Q: What does HSE06 give for a (010) slab of orthorhombic Cs2PdS2 (Cmc2_1) (film 12.5 angstroms in thickness)?
A: The mean nearest-neighbour distance is 2.748 Å, the distance between the top and bottom atomic planes of the slab is 10.84 Å and the minimum distance between any two atoms is 2.381 Å.